## orthorhombic hafnium molybdenum silicide HfMoSi (Pnma, no. 62)
PBE results
remark: doubtful: it includes the strain energy of another functional's geometry
formation energy per atom: -0.71 eV per atom